First-principles data

zinc-blende GaAs (F-43m), Si on Ga's site next to a vacancy of As, net spin 0 μB at charge 0 and 1 μB at charge -1 / DFT (r2SCAN) (remark: the same atoms are lower as another defect; this method missed its lab check) / transition level above valence band (0/-1): 0.87 eV / transition level below conduction band (0/-1): 0.09 eV
alpha-quartz SiO2, vanadium substitutional on silicon, total spin moment of 0 μB in the +1 charge state and 1 μB in the 0 charge state / DD-r2SCAN / transition level above valence band (+1/0): 3.81 eV / transition level below conduction band (+1/0): 6.77 eV
CuAu-ordered Ga0.5Al0.5As (P-4m2), silver substitutional on gallium, atomically ordered alloy / hybrid DFT (HSE06) (remark: less sure for a partly filled d or f shell; a charge may not be stable) / transition level above valence band (+1/0): 0.01 eV / transition level below conduction band (+1/0): 1.83 eV
ordered Hf0.5Zr0.5O2 (Cmmm), titanium interstitial / r2SCAN with HSE06 band edges (remark: a lower state may be missing; less sure for a partly filled d or f shell; the carriers may be the host's own; a charge may not be stable; the host's gap may be too narrow) / transition level above valence band (-1/-2): 4.95 eV / transition level below conduction band (-1/-2): 0.35 eV
rutile GeO2 (P42/mnm), vacancy of Ge next to interstitial H, in its lowest form at each charge / DD-r2SCAN (remark: not checked against measurements) / transition level above valence band (-2/-3): 2.49 eV / pressure coefficient of the transition level's height above the valence band (-2/-3): 8 meV/GPa / pressure coefficient of the transition level's depth below the conduction band (-2/-3): 44 meV/GPa
BN (F-43m), molybdenum interstitial / G₀W₀@r2SCAN + r2SCAN relaxation energies (remark: a lower state may be missing; not converged with the cell's size; less sure for a partly filled d or f shell; an unsure finite-size correction; the host's gap may be too narrow; not checked against measurements) / transition level above valence band (+2/+1): 2.15 eV
monoclinic HfO2, bismuth substitutional on hafnium, total spin moment of 1 μB in the 0 charge state and 0 μB in the -1 charge state / hybrid DFT (HSE06) (remark: one charge is never the lowest (negative U)) / transition level above valence band (0/-1): 1.95 eV / transition level below conduction band (0/-1): 3.77 eV
rhombohedral AlF3, tantalum interstitial / G₀W₀@r2SCAN + r2SCAN relaxation energies (remark: a lower state may be missing; spin-orbit coupling matters here, and is left out; less sure for a partly filled d or f shell; a charge may not be stable; the host's gap may be too narrow; not converged with the cell's size; not checked against measurements) / transition level above valence band (0/-1): 11.24 eV / transition level above valence band (-1/-2): 11.21 eV